Computed values

## Ga(NH3)H3 (Pmn21)
r2SCAN meta-GGA results
electric field gradient Vzz at the Ga site: 15.39 10²¹ V/m²
Ga quadrupolar asymmetry parameter ηQ: 0.28
zero-field NQR transition frequency of Ga-69: 32.24 MHz
⁶⁹Ga quadrupole coupling constant: 63.65 MHz

## TiIrGa (P63/mmc)
r²SCAN+rVV10 results
electric field gradient Vzz at the Ga site: 6.78 10²¹ V/m²
Ga quadrupolar asymmetry parameter ηQ: 0.00
zero-field NQR transition frequency of Ga-69: 14.01 MHz
⁶⁹Ga quadrupole coupling constant: 28.02 MHz